According to r²SCAN, an O atom (neighbours Ga at 1.82 Å (which has 5 O), Zn at 1.91 Å (4 O), Zn at 1.93 Å (5 O)) in amorphous In-Ga-Zn oxide (In:Ga:Zn = 3:2:1) (defect-free, quenched sample 4) (remark: not checked against measurements; a learned potential made the glass) has an initial-state ΔBE(O 1s) vs. the O mean in the defect-free film of -0.23 eV. According to r²SCAN, cadmium(II) selenide in F4̄3m ([110] tensile deformation with full transverse and shear relaxation) has a stiffness of the softest long-wavelength acoustic mode at a tensile strain of 17.5% of 1.4 GPa. At the r²SCAN ΔSCF on r²SCAN+rVV10 geometries level, a Br atom (in Br3Ti; bonded to Ti) of reacted TiBr4 (split into Br3Ti (on Co and Si) and Br (on Co and Si)) on adsorbate-free (111) surface of CoSi₂ with Si/Co/Si as its top three atomic layers (at a coverage of 0.91/nm²) (remark: not checked against measurements; other products may be lower) shows a BE(Br 3d5/2) + Φ(adsorbate-free surface) − BE(Br 3d5/2, Br bonded to Ti in TiBr₄ gas) of -2.71 eV, a Br 3d5/2 BE shift, initial-state part (adsorbate-free surface WF added, reference: Br bonded to Ti in gas-phase TiBr₄) of -0.55 eV and an electronic relaxation part of the work-function-corrected bromine 3d5/2 XPS shift vs. Br attached to Ti in TiBr₄ vapour (Φ of the adsorbate-free surface added) of -2.16 eV. At the DD-r²SCAN level, the S–vacancy complex (S(C)–V(C)) in 4H-carborundum (minimum-energy configuration at every charge state) (remark: not checked against measurements) shows a P_min (q = 0), lowest principal value of the elastic dipole tensor Pij (P > 0 for expansion) of -7.2 eV, a middle principal value of the elastic dipole tensor Pij at q = 0 (positive = expands the crystal) of 20.0 eV and a largest principal value of the elastic dipole tensor in charge state 0 (positive for lattice expansion) of 24.1 eV. According to r²SCAN on HSE06 geometries, an Au atom occupying a Ga lattice site in monoclinic gallia (charge +1, spin 1/2, on the Ga site with 6 O at a mean 2.00 Å, about C1 symmetry, nucleus: Ga with 4 O at 1.83 to 1.85 Å, 3.42 Å from the atom with the most spin) has a ⁶⁹Ga quadrupolar coupling constant CQ of 12.1 MHz and a Voronoi spin population of the atom of 0.002 electrons. According to HSE, the F–vacancy complex (F(O)–V(O)) in sapphire (aluminium oxide) (total magnetic moment 0 μB for q = -1 and 1 μB for q = -2) (remark: the same atoms are lower as another defect; from an extrapolated curve; such barriers missed their lab check, and real ones can be far lower) has a Marcus barrier for electron capture in charge state -1 of 0.25 eV. According to LDA on r²SCAN+rVV10 geometries, a shorted capacitor of polar (Pca21) Hf0.5Zr0.5O2 (001) between N-ended TiN(111) electrodes (8 cation planes thick, ordered alloy, rock-salt TiN strained to fit the film, abrupt single-domain model, polarization counted from cubic fluorite, with 1/2 O added and 1/2 H added for each outermost cation at its top interface, polarized away from the top interface) (remark: the same calculation in HSE06 missed its lab check; an electrode reconstructed) has an electron Schottky barrier height with polarization pointing away from the interface of 2.90 eV, an electron SBH at the interface on the head side of the polarization vector of 3.91 eV, a Φp (P pointing away from the interface) of 1.15 eV and a φBp at the interface where P points from the film into the electrode of 0.13 eV. According to PBEsol on rescaled r²SCAN geometries, a free-standing 1.12 nm thick (101) film of CuAl2 in I4/mcm (18 atomic layers, both faces Al-terminated and cut 0.34 Å above the next Cu layer, with 4.3 N atoms/nm² adsorbed in an ordered layer on the top face, 300 K, current along [1-1-1]) (remark: not checked against measurements; partly reconstructed from the ideal cut) has a ballistic conductance per width G/W at -0.2 eV relative to the Fermi level of 6.42 G₀/nm, a ballistic conductance per width G/W at -0.1 eV relative to the Fermi level of 5.89 G₀/nm, a ballistic conductance per width G/W at +0.1 eV relative to the Fermi level of 5.90 G₀/nm and a ballistic conductance per width G/W at +0.2 eV relative to the Fermi level of 5.88 G₀/nm. According to r²SCAN, the Si–vacancy complex (Si(Y)–V(O)) in cubic yttrium(III) oxide in Ia3̄ (charge +1, on the Y site with 6 O at 2.25 to 2.33 Å, atom: Y with 5 O at 2.20 to 2.29 Å, 2.4 Å from the defect) has a ground-state partial charge on yttrium from Bader analysis of 2.12 e and an Y Bader charge variation ΔQ with respect to the perfect lattice of -0.08 e. According to GGA-PBEsol, the band of the symmetric C-H stretch of CH3 bonded to Si (one mode per cell) at the reacting site before the step Cl* + SiMe3* → SiMe3Cl (earlier: SiMe3Cl dissociates at its bond to Cl) on Mo(110) with no preadsorbed species (cell area 1.1 nm²) (remark: such values missed their lab check in r2SCAN+rVV10) has a harmonic wavenumber of 2933 cm^-1. According to HSE06-D3//r²SCAN+rVV10, TaCl5 adsorbed on fluorinated anatase TiO2(101), with 5.2 terminal F and 5.2 bridging F per nm² (coverage 0.86 per nm², intact) (remark: not checked against measurements) has an adsorption energy (negative if bound) of -0.84 eV. According to r²SCAN, an O atom (bonded to 2 Ga and 1 Zn; 3.84 Å from the defect) at an O vacancy (charge 0; the missing O was bonded to 1 Ga and 2 Zn; nearest metals Ga at 1.5 Å, Zn at 1.5 Å, Zn at 1.9 Å, Ga at 3.0 Å and Zn at 3.3 Å) in amorphous Ga-Zn-O with Ga:Zn = 1:2 (remark: such values missed their lab check; a learned potential made the glass) has an oxygen-17 quadrupolar coupling C_Q of 4.52 MHz and a quadrupolar asymmetry parameter ηQ of 0.53.